Computed values

At the PBEsol on HSE06 geometries level, Tc on Al's site in wurtzite AlN in P63mc (charge -1, spin 5/2, about C3v symmetry) shows a total spin population on the Al atoms of 0.44 electrons, a total spin population on the N atoms of 1.08 electrons and a total spin population on the Tc atoms of 3.48 electrons.